First-principles data

Calculations on Ti24Ta2O53 (C2) with r2SCAN+U (remark: the crystal is unstable) yield an O<sub>2</sub> release energy of 2.64 eV per molecule.
With r2SCAN+rVV10, we obtain for CrNb2SiO10 (P-4) a magnetic moment of 0.00 μ_B/atom.
Calculations on Cd(OH)F (cadmium hydroxyfluoride) (Pnma, #62) with HSE06 yield a calculated bandgap of 3.75 eV.
Calculations on the Mg<sub>4</sub>Zn<sub>2</sub>As<sub>2</sub>Te<sub>3</sub> (11-22) surface (P6<sub>3</sub>/mmc, #194) with r2SCAN+rVV10 yield a γ<sub>surf</sub> of 0.72 J/m².
Calculations on SmTa<sub>26</sub>C<sub>27</sub> (P-3m1, #164) with r²SCAN yield an incompressibility of 328 GPa.
With r²SCAN, we obtain for α-NaFeO2-type SrHfN2 (R-3m) a V/N of 14.2 Å³ per atom.
Calculations on the Y<sub>3</sub>NbO<sub>7</sub> (011) surface (C222<sub>1</sub>, #20) with r²SCAN yield an IP of 6.41 eV.
With r2SCAN+rVV10, we obtain for the Lu<sub>3</sub>Pd (011) surface (Pnma, #62) a γ<sub>surf</sub> of 1.41 J/m².
With r2SCAN+rVV10, we obtain for Zn3TeO4F4 (P2/c) a V/N of 11.1 Å³ per atom.
With r²SCAN, we obtain for Na<sub>2</sub>NbO<sub>2</sub>(AsO<sub>4</sub>) (C2/c, #15) a ρ of 3.78 g/cm^3, a signed distance to the hull of all other phases (positive above) of -10 meV per atom and a cohesive energy of 5.06 eV/atom.
With the study of adsorption in HSE06+D4 (starting from r2SCAN's structures), we obtain for the BiCuMg<sub>2</sub>W<sub>4</sub>O<sub>16</sub> (010) surface (P2/c, #13) (slab: large) a HSE06-D4 adsorption energy of CO of -0.56 eV.
Calculations on ordered Ba<sub>0.5</sub>Ca<sub>0.5</sub>Te (R-3m, #166) with r2SCAN+rVV10 yield a ρ of 4.82 g/cm^3, a signed distance to the hull of all other phases (positive above) of 25 meV per atom and a cohesive energy of 4.36 eV/atom.
With r²SCAN, we obtain for Fe7Ni8Si8 (F-43m) a magnetic moment of 1.04 μ_B/atom.
Calculations on Co<sub>10</sub>Ag<sub>14</sub>Ge<sub>3</sub> (P-3, #147) with a learned potential, on a structure that the potential relaxed and DFT didn't yield a volume after relaxation with a machine-learning interatomic potential instead of DFT of 14.47 Å³ per atom, a MLFF formation energy E<sub>form</sub> of the MLFF-optimised structure without DFT re-optimisation of 0.063 eV/atom and an energy relative to competing phases from a machine-learning potential, on a geometry optimized with the potential but not with DFT of 121 meV per atom.
With r²SCAN, we obtain for the Ta<sub>2</sub>Os<sub>4</sub>IrGeB<sub>2</sub> (311) surface (P4/mbm, #127) an electron work function of 4.86 eV.
With r²SCAN, we obtain for Nd<sub>2</sub>IrAg (P2<sub>1</sub>/m, #11) a G-modulus of 22 GPa and a Young's modulus of 59 GPa.
Calculations on HfSnO<sub>4</sub> (Cmmm, #65) with r²SCAN yield a self-trapped hole (STH) binding energy of 0.31 eV and a depth of the in-gap state of the self-trapped hole of 1.40 eV.
With r²SCAN, we obtain for the half-Heusler NbCoSb (210) surface an electron work function of 4.13 eV.
With r²SCAN, we obtain for neutral V<sub>C</sub> in Zr<sub>4</sub>TlC<sub>2</sub> (P6<sub>3</sub>/mmc, #194) (under carbon-rich conditions) an E<sub>form</sub> of 3.42 eV.
With r²SCAN, we obtain for ZnAlPS (Pmn2<sub>1</sub>, #31) an incompressibility of 82 GPa.
Calculations on GdBi<sub>11</sub>O<sub>12</sub>(SO<sub>3</sub>)<sub>6</sub> (P1, #1) with r²SCAN yield an incompressibility of 61 GPa.
Calculations on HgGa2O4 (Fd-3m) with HSEsol yield a calculated smallest direct gap of 2.27 eV, a calculated E<sub>gap</sub> with SO coupling of 2.16 eV, a ρ of 8.42 g/cm^3 and a signed distance to the hull of all other phases (positive above) of 29 meV per atom.
With r2SCAN+rVV10, we obtain for the 2H-tantalum diselenide (0001) surface (P6<sub>3</sub>/mmc, #194) an IP of 5.71 eV.
With r2SCAN+rVV10, we obtain for CsBO2 (Pnma) a ρ of 4.09 g/cm^3, a signed distance to the hull of all other phases (positive above) of 40 meV per atom and a cohesive energy of 5.62 eV/atom. Experiment gives CsBO2 (cubic) a density of 3.7 g/cm³ (approximate).